tetragonal MgHgTe$_{2}$ (I$\bar{4}$2d), temperature: 300
functional: DFT-HSE06
κ$_{ph}$ at 300 K along the most thermally conductive direction, from the BTE at the HSE06 level: 1.20 W m-1 K-1
average isotopically pure lattice thermal conductivity at 300 K (BTE, HSE06): 1.21 W m-1 K-1
Γ$_{4ph}$/Γ$_{total}$ of heat-carrying modes (300 K, BTE, HSE06): 25.0 %
Λ at κ$_{cum}$/κ$_{L}$ = 0.5 (HSE06 phonon BTE, 300 K): 91.2 nm
lattice contribution to the a-axis thermal conductivity at 300 K (HSE06 + BTE): 1.20 W m-1 K-1
κ$_{ph}$,b (300 K, HSE06 BTE): 1.20 W m-1 K-1

monoclinic Ag$_{2}$CdSnSeS$_{3}$ (Pc), temperature: 300
functional: DFT-HSE06
κ$_{ph}$ at 300 K along the most thermally conductive direction, from the BTE at the HSE06 level: 1.15 W m-1 K-1
average isotopically pure lattice thermal conductivity at 300 K (BTE, HSE06): 1.07 W m-1 K-1
Γ$_{4ph}$/Γ$_{total}$ of heat-carrying modes (300 K, BTE, HSE06): 27.0 %
Λ at κ$_{cum}$/κ$_{L}$ = 0.5 (HSE06 phonon BTE, 300 K): 63.5 nm
lattice contribution to the a-axis thermal conductivity at 300 K (HSE06 + BTE): 1.13 W m-1 K-1
κ$_{ph}$,b (300 K, HSE06 BTE): 1.04 W m-1 K-1

wurtzite magnesium telluride (P6$_{3}$mc)
functional: DFT-HSE06
κ$_{ph}$ at 300 K along the most thermally conductive direction, from the BTE at the HSE06 level: 17.16 W m-1 K-1

triclinic BaMg$_{3}$GeN$_{4}$ (P$\bar{1}$), temperature: 300
functional: DFT-HSE06
κ$_{ph}$ at 300 K along the most thermally conductive direction, from the BTE at the HSE06 level: 5.06 W m-1 K-1
average isotopically pure lattice thermal conductivity at 300 K (BTE, HSE06): 4.24 W m-1 K-1
Γ$_{4ph}$/Γ$_{total}$ of heat-carrying modes (300 K, BTE, HSE06): 5.2 %
Λ at κ$_{cum}$/κ$_{L}$ = 0.5 (HSE06 phonon BTE, 300 K): 76.9 nm
lattice contribution to the a-axis thermal conductivity at 300 K (HSE06 + BTE): 3.78 W m-1 K-1
κ$_{ph}$,b (300 K, HSE06 BTE): 4.06 W m-1 K-1

CuGaSnS4 (I-4)
functional: DFT-HSE06
κ$_{ph}$ at 300 K along the most thermally conductive direction, from the BTE at the HSE06 level: 11.83 W m-1 K-1

sulvanite-type copper tantalum sulfide (P$\bar{4}$3m)
functional: DFT-HSE06
κ$_{ph}$ at 300 K along the most thermally conductive direction, from the BTE at the HSE06 level: 4.75 W m-1 K-1

cubic Zn$_{3}$BeTe$_{4}$ (P$\bar{4}$3m)
functional: DFT-HSE06
κ$_{ph}$ at 300 K along the most thermally conductive direction, from the BTE at the HSE06 level: 15.04 W m-1 K-1

monoclinic Y$_{4}$N$_{2}$S$_{3}$ (C2/m)
functional: DFT-HSE06
κ$_{ph}$ at 300 K along the most thermally conductive direction, from the BTE at the HSE06 level: 13.37 W m-1 K-1

MgHg2Te3 (Imm2), temperature: 300
functional: DFT-HSE06
κ$_{ph}$ at 300 K along the most thermally conductive direction, from the BTE at the HSE06 level: 1.38 W m-1 K-1
average isotopically pure lattice thermal conductivity at 300 K (BTE, HSE06): 1.22 W m-1 K-1
Γ$_{4ph}$/Γ$_{total}$ of heat-carrying modes (300 K, BTE, HSE06): 27.0 %
Λ at κ$_{cum}$/κ$_{L}$ = 0.5 (HSE06 phonon BTE, 300 K): 90.9 nm
lattice contribution to the a-axis thermal conductivity at 300 K (HSE06 + BTE): 1.38 W m-1 K-1
κ$_{ph}$,b (300 K, HSE06 BTE): 1.03 W m-1 K-1

monoclinic LuYO$_{2}$(O$_{2}$) (Cm)
functional: DFT-HSE06
κ$_{ph}$ at 300 K along the most thermally conductive direction, from the BTE at the HSE06 level: 16.34 W m-1 K-1

CdSnF6 (R-3), temperature: 300
functional: DFT-HSE06
κ$_{ph}$ at 300 K along the most thermally conductive direction, from the BTE at the HSE06 level: 1.47 W m-1 K-1
average isotopically pure lattice thermal conductivity at 300 K (BTE, HSE06): 1.27 W m-1 K-1
Γ$_{4ph}$/Γ$_{total}$ of heat-carrying modes (300 K, BTE, HSE06): 42.6 %
Λ at κ$_{cum}$/κ$_{L}$ = 0.5 (HSE06 phonon BTE, 300 K): 4.5 nm
lattice contribution to the a-axis thermal conductivity at 300 K (HSE06 + BTE): 1.17 W m-1 K-1
κ$_{ph}$,b (300 K, HSE06 BTE): 1.17 W m-1 K-1

hexagonal ZrMoN$_{2}$ (P6$_{3}$/mmc), temperature: 300
functional: DFT-HSE06
remark: without scattering by electrons; metallic, and in good metals electrons carry most of the heat; the lattice part leaves out scattering by electrons, so may be too high
κ$_{ph}$ at 300 K along the most thermally conductive direction, from the BTE at the HSE06 level: 80.30 W m-1 K-1
average isotopically pure lattice thermal conductivity at 300 K (BTE, HSE06): 97.57 W m-1 K-1
lattice contribution to the a-axis thermal conductivity at 300 K (HSE06 + BTE): 80.30 W m-1 K-1
κ$_{ph}$,b (300 K, HSE06 BTE): 80.30 W m-1 K-1
lattice thermal conductivity along the c axis at 300 K (BTE, HSE06): 41.43 W m-1 K-1